PBEsol on r²SCAN+rVV10 geometries predicts that a freestanding (101)-oriented tetragonal HfO2 (P42/nmc) thin film with a thickness of 6 cation layers (indexed to lattice parameters 3.6, 3.6 and 5.2 Å, clean slab, each 45 Å² surface cell containing 1 O vacancy and 2 Y on outermost-layer Hf sites) (remark: the same calculation in r2SCAN+rVV10 missed its lab check; the doped film is only metastable; the doped film is only metastable with the dopants in the middle) has an energy change on moving Y from the middle of the film to this layer (negative if favorable) of -0.595 eV per Y.